Calculated properties

wurtzite GaN in P63mc, (Mg_Ga–Vac_N) defect complex, charge +1, spin 1/2, about Cs symmetry, nucleus: Ga with 3 N at 1.89 Å, 3.55 Å from the atom with the most spin by r2SCAN on HSE06 geometries (remark: this charge is never the stable one) => quadrupole coupling eQVzz/h of ⁶⁹Ga 86.3 MHz, net spin on the atom (in its Voronoi cell) 0.130 electrons